DFT results

Q: What does ωB97M-V//ωB97X-D3(BJ) give for gaseous InMe(NHtBu) (name: (tert-butylamido)(methyl)indium)?
A: The In(5s) character of the attached electron's orbital at the anion's equilibrium geometry is 35 %, the In(5p) character of the attached electron's orbital at the anion's equilibrium geometry is 30 %, the C(2p) character of the attached electron's orbital at the anion's equilibrium geometry is 19 %, the excess-electron orbital weight outside the occupied free-atom shells (relaxed anion) is 6 % and the rms radius of the added electron's orbital at the anion equilibrium geometry is 2.2 Å.

Q: What does ωB97M-V//ωB97X-D3(BJ) give for gaseous InMe(NEt2) (name: (diethylamido)(methyl)indium)?
A: The In(5s) character of the attached electron's orbital at the anion's equilibrium geometry is 34 %, the In(5p) character of the attached electron's orbital at the anion's equilibrium geometry is 33 %, the C(2p) character of the attached electron's orbital at the anion's equilibrium geometry is 18 %, the excess-electron orbital weight outside the occupied free-atom shells (relaxed anion) is 4 % and the rms radius of the added electron's orbital at the anion equilibrium geometry is 2.2 Å.

Q: What does ωB97M-V//ωB97X-D3(BJ) give for gaseous InCl(NMe2) (name: chloro(dimethylamido)indium)?
A: The In(5s) character of the attached electron's orbital at the anion's equilibrium geometry is 46 %, the In(5p) character of the attached electron's orbital at the anion's equilibrium geometry is 23 %, the Cl(3p) character of the attached electron's orbital at the anion's equilibrium geometry is 12 %, the N(2p) character of the attached electron's orbital at the anion's equilibrium geometry is 9 % and the rms radius of the added electron's orbital at the anion equilibrium geometry is 2.1 Å.

Q: What does ωB97M-V//ωB97X-D3(BJ) give for gaseous In(O)Me (name: methyloxoindium)?
A: The In(5s) character of the attached electron's orbital at the anion's equilibrium geometry is 31 %, the In(5p) character of the attached electron's orbital at the anion's equilibrium geometry is 27 %, the C(2p) character of the attached electron's orbital at the anion's equilibrium geometry is 13 %, the O(2p) character of the attached electron's orbital at the anion's equilibrium geometry is 12 %, the excess-electron orbital weight outside the occupied free-atom shells (relaxed anion) is 10 % and the rms radius of the added electron's orbital at the anion equilibrium geometry is 2.2 Å.